Calculated properties

LDA gives In6AlGaN8 (space group No. 8) an alloy formation enthalpy from the Cm parent compounds In3GaN4 and In3AlN4 of 0.471 meV/atom.